Compound & Space group & Method & Density [g/cm³] & Energy above competing phases [meV/atom] & Cohesive energy [eV/atom] & States at Fermi level [per eV per atom] \\
\hline
GaZrSe & I4/mmm & r²SCAN+rVV10 & 6.98 & 36 & 5.00 & 0.39 \\
PdAgAu & Imm2 & r²SCAN & 13.82 & 4 & 3.58 & 0.28 \\